Computed values

With r²SCAN, we obtain for Ru on the Al site (site 2 of 3) in Mo-Al compound MoAl₅ (space group P6₃22, hexagonal) (1 in 40) a density of states within about 0.4 eV of the Fermi level of 0.253 states/eV per atom.
Calculations on Cd on the Li site in LiThNSe (space group R3̄m, rhombohedral) (1 in 8) with HSE06 (remark: doubtful: the moment doesn't fit the electron count, so bands are partly filled on this k-mesh) yield a computed widest gap near the Fermi level of 2.251 eV, a computed gap between filled and empty levels of 0.000 eV, a net spin moment of the cell of 0.750 μB and a largest spin moment on one atom of 0.050 μB.
Calculations on the Y-Pd-Ag compound Y₃Pd₃Ag₂ (space group P6₃/mcm, hexagonal) with PET-OMAD-S (machine-learned potential) (remark: without LO-TO splitting) yield a highest zone-center phonon of 179 cm⁻¹.
With r²SCAN, we obtain for a neutral Cl vacancy in Cs2SnCl6 (space group P-3m1) (27-atom cell, from the pure elements) a formation energy of 2.38 eV.
With rigid-ion Morse (force field), we obtain for B8 BaO a volume of 20.9 Å³ per atom.
Calculations on Ag on the Mg site in ytterbium magnesium silicide YbMgSi (space group Pnma, orthorhombic) (1 in 8) with r²SCAN yield a lattice constant a of 7.249 Å, a lattice constant b of 4.321 Å, a lattice constant c of 8.253 Å, a mean distance from the doped site to its 4 nearest neighbours of 2.764 Å and a change in volume per atom of -1.048 %.
Calculations on a neutral O vacancy in PbPoMnO6 (space group P312) (27-atom cell, from the pure elements) with PBEsol yield a formation energy of 0.62 eV.
With vdW-DF2, we obtain for PdCuBr6 (space group C2/m) a density of states within about 0.4 eV of the Fermi level of 0.556 states/eV per atom.
With r²SCAN, we obtain for neutral Xe at an interstitial site in calcium iridium gold germanide Ca₂Ir₃AuGe₄ (space group P4̄m2, tetragonal) (30-atom cell) a density of states within about 0.4 eV of the Fermi level of 0.400 states/eV per atom.
With r2SCAN+SOC, we obtain for Nb substituting for Zr in ZrMoAl6 (space group P4/mmm) (1 in 4) a density of states within about 0.4 eV of the Fermi level of 0.322 states/eV per atom.
With SevenNet-l3i5 (machine-learned potential), we obtain for the Sc-Ir-Co-Sn compound ScIrCoSn (space group F4̄3m, cubic) a volume of 16.1 Å³ per atom.
Calculations on Pd on the As site in cadmium arsenide CdAs₂ (space group I4₁22, tetragonal) (6.25% Pd) with r²SCAN yield a lattice constant a of 8.047 Å, a lattice constant c of 4.681 Å, a mean distance from the doped site to its 4 nearest neighbours of 2.615 Å and a change in volume per atom of -0.663 %.
With rev-vdW-DF2, we obtain for a neutral vacancy on the Ag sublattice (site 9 of 9) in Ag₉BS₆ (space group P1, triclinic) (32-atom cell) a computed widest gap near the Fermi level of 0.391 eV and a computed gap between filled and empty levels of 0.000 eV.
With r²SCAN, we obtain for Ga₄NP₂As (space group P3m1, trigonal) a density of states within about 0.4 eV of the Fermi level of 0.051 states/eV per atom.
Calculations on RaCuB₂O₅ (space group C2, monoclinic) with LMBJ yield a largest spin moment on one atom of 0.803 μB.
With PET-OMAD-S (machine-learned potential), we obtain for Sr3Mg2 (space group P4/mmm) a volume of 38.6 Å³ per atom.